Calculated properties

At the HSE06 level, Sc$_{8}$AsP$_{5}$S$_{2}$ (space group Immm, no. 71) (remark: doubtful: it includes the strain energy of another functional's geometry) shows a ΔE$_{mix}$ vs. Cmmm Sc$_{4}$As$_{3}$S and Cmmm Sc$_{4}$P$_{3}$S of 5.25 meV/atom.